Computed values

[r²SCAN] Nb5Ge3 (space group I4/mcm): rms electron speed at E_F = 0.46 ×10⁶ m/s, logarithmic average phonon frequency ω_log = 20 meV, ħω̄_2 = 22 meV, EPC constant λ × second moment of the phonon energy ⟨ω²⟩ = 200 meV², median phonon energy weighted by α²F(ω)/ω = 19 meV, ħω_max = 40 meV
[r²SCAN] Ga3Sr3Ge2SbO14 (space group P321): ε_s = 13.1
[HSE06 + SOC] cubic perovskite RbPbCl3 (space group Pm-3m), electrons: S (600 K, doping 1e+18 cm⁻³) = -378 uV/K, S (600 K, doping 1e+19 cm⁻³) = -192 uV/K, S (600 K, doping 1e+20 cm⁻³) = -69 uV/K
[r²SCAN] DyAsSe (space group Pnma), for T = 300 K (remark: metallic, and in good metals electrons carry most of the heat; the lattice part leaves out scattering by electrons, so may be too high): intragrain lattice thermal conductivity along a for a grain size of 100 nm = 1.9 W/mK, grain-interior phonon thermal conductivity parallel to b at 100 nm grain size = 6.3 W/mK, lattice thermal conductivity along the c axis within a single 100 nm grain = 5.3 W/mK
[PBEsol + SOC] SrPt3Al2 (space group P6/mmm): electron-phonon coupling strength = 0.26, Σλ_ν/λ for the three lowest phonon branches (ν = 1–3) = 39 %, T_c = 0.00 K, T_c (anisotropic) = 0.00 K, electronic heat capacity coefficient renormalised by electron-phonon coupling = 4.5 mJ/(K² mol of formula units), total DOS at the Fermi level (both spins) = 0.25 per eV per atom
[HSE06 + SOC] W3Sc2Ba6O18 (space group R-3m), electrons: S (600 K, doping 1e+18 cm⁻³) = -762 uV/K, S (600 K, doping 1e+19 cm⁻³) = -564 uV/K, S (600 K, doping 1e+20 cm⁻³) = -365 uV/K, S (600 K, doping 1e+21 cm⁻³) = -161 uV/K
[r²SCAN] Ba(IO3)2·H2O (space group C2/c) (remark: has imaginary modes): maximum imaginary frequency in the phonon spectrum (given as negative) = -30 cm^-1, highest phonon frequency ω_max = 3600 cm^-1, frequency of the uppermost LO branch as q → 0 = 3600 cm^-1
[r2SCAN+U and HSE06] Tm2V2O7 (space group Fd-3m): position of the strongest infrared absorption band = 367 cm^-1, integrated intensity of the strongest infrared absorption band = 6205 km/mol, total IR intensity = 18736 km/mol, highest LO frequency of the IR-active modes = 747 cm^-1
[r²SCAN] Ge3O4 (space group Pbam), for T = 600 K: median phonon group velocity (heat-carrying modes, minimum-κ direction) = 2.0 km/s, median heat-carrier lifetime in the least thermally conductive direction = 9.4 ps
[PBEsol] Ni3Ca3Si2 (space group Pnma): electron-phonon coupling strength = 0.27, Σλ_ν/λ for the three lowest phonon branches (ν = 1–3) = 5 %, T_c = 0.00 K, T_c (anisotropic) = 0.00 K, electronic heat capacity coefficient renormalised by electron-phonon coupling = 15 mJ/(K² mol of formula units), total DOS at the Fermi level (both spins) = 0.63 per eV per atom
[r2SCAN+U] ZnMn3O7 (space group R-3), at 600 K: lattice thermal conductivity = 12 W/mK, monoisotopic lattice thermal conductivity = 12 W/mK, lattice thermal conductivity of a polycrystal with 100 nm grains = 7.0 W/mK, lattice contribution to the thermal diffusivity = 3.3 mm²/s, C_V/V = 3.51 MJ/(m³ K), heat-capacity-weighted anharmonic phonon linewidth as a percentage of frequency = 1.7
[HSE06 + SOC] Mo3Al8 (space group C2/m), holes: maximum PF/τ at room temperature = 7.8 ×10¹⁰ W/(m K² s), maximum PF/τ at 600 K = 20 ×10¹⁰ W/(m K² s), maximum PF/τ at 900 K = 27 ×10¹⁰ W/(m K² s)
[r2SCAN + SOC] brannerite-type V2ZnO6 (space group C2/m), holes: S (300 K, doping 1e+18 cm⁻³) = 624 uV/K, S (300 K, doping 1e+19 cm⁻³) = 426 uV/K, S (300 K, doping 1e+20 cm⁻³) = 234 uV/K, S (300 K, doping 1e+21 cm⁻³) = 82 uV/K
[r2SCAN + SOC] GaNa5Ge2 (space group P21/m) (remark: The undoped crystal's own electrons and holes change the coefficient by 10 μV/K or more up to 10¹⁹ per cm³ at 600 K and up to 10²⁰ at 900 K, and the second set's often at heavier doping and lower temperature too. Those values, of which some even have their sign reversed, hang on the gap, and on giving electrons and holes the same relaxation time. r2SCAN usually makes a gap too narrow. HSE06 gives these bands a gap of 0.38 eV): electrical conductivity per relaxation time σ/τ of the undoped material in its most conductive direction at room temperature = 0.00083 ×10¹⁸ per Ω m s, electrical conductivity per relaxation time σ/τ of the undoped material in its most conductive direction at 600 K = 0.13 ×10¹⁸ per Ω m s, electrical conductivity per relaxation time σ/τ of the undoped material in its most conductive direction at 900 K = 0.91 ×10¹⁸ per Ω m s, second-largest eigenvalue of the σ/τ tensor at zero doping and 300 K = 0.00074 ×10¹⁸ per Ω m s, second-largest eigenvalue of the σ/τ tensor at zero doping and 600 K = 0.11 ×10¹⁸ per Ω m s, second-largest eigenvalue of the σ/τ tensor at zero doping and 900 K = 0.68 ×10¹⁸ per Ω m s
[r²SCAN] Tb2O7Se2 (space group P42/ncm): terbium phonon band centre = 136 cm^-1, selenium phonon band centre = 266 cm^-1, oxygen phonon band centre = 432 cm^-1
[r2SCAN+rVV10] In2Se2S (space group C2/m): energy above the hull (EAH) = 45 meV/atom, cohesive energy = 3.42 eV/atom, crystal density = 5.14 g/cm³
[r²SCAN] CuMgS2O8 (space group P21/c), for T = 300 K: lattice thermal conductivity = 4.2 W/mK, monoisotopic lattice thermal conductivity = 4.2 W/mK, lattice thermal conductivity of a polycrystal with 100 nm grains = 3.1 W/mK, lattice contribution to the thermal diffusivity = 1.8 mm²/s, C_V/V = 2.30 MJ/(m³ K), heat-capacity-weighted anharmonic phonon linewidth as a percentage of frequency = 1.9
[r²SCAN] In2CdS4 (space group Fd-3m): one-dimensional r.m.s. amplitude of vibration of cadmium atoms at 0 K = 0.043 Å, one-dimensional r.m.s. amplitude of vibration of indium atoms at 0 K = 0.041 Å, one-dimensional r.m.s. amplitude of vibration of sulfur atoms at 0 K = 0.051 Å
[r²SCAN] AlF3 (space group P4/mbm): ε_s = 4.4 [lab value: AlF3 (R-3c): static permittivity 6]
[r²SCAN] WSrO4 (space group Cmc21): refractive index for polarisation parallel to the a-axis = 2.238, refractive index n_b (E ∥ b) = 2.056, refractive index for polarisation parallel to the c-axis = 2.111 [lab value: WSrO4 (I41/a): refractive index 1.8618 (at 589 nm, in the basal plane), refractive index 1.8719 (at 589 nm, along c)]
[r2SCAN+U] VY2O5 (space group C2/c), for T = 600 K: C_V/V = 2.74 MJ/(m³ K)
[r2SCAN+rVV10] Te4O9 (space group R-3), for T = 300 K: 50% thermal conductivity accumulation frequency = 40 cm^-1, 90% thermal conductivity accumulation frequency = 124 cm^-1
[HSE06 + SOC] PtZnBa3O6 (space group R-3c), electrons (remark: The electrons are so heavy that they may hop rather than move in bands, which the calculation assumes): S (300 K, doping 1e+18 cm⁻³) = -748 uV/K, S (300 K, doping 1e+19 cm⁻³) = -550 uV/K, S (300 K, doping 1e+20 cm⁻³) = -354 uV/K, S (300 K, doping 1e+21 cm⁻³) = -171 uV/K
[r2SCAN+rVV10] BeCd3Te4 (space group I-42m): one-dimensional r.m.s. amplitude of vibration of cadmium atoms at 298 K = 0.140 Å, one-dimensional r.m.s. amplitude of vibration of beryllium atoms at 298 K = 0.124 Å, one-dimensional r.m.s. amplitude of vibration of tellurium atoms at 298 K = 0.116 Å